{"formula": "wurtzite BP", "sg": "P63mc", "xc": "r2SCAN", "elastic compliance sum S11 + S12 at 0 K [1/TPa]": 2.12, "S13 at 0 K [1/TPa]": -0.09, "S33 at 0 K [1/TPa]": 2.15}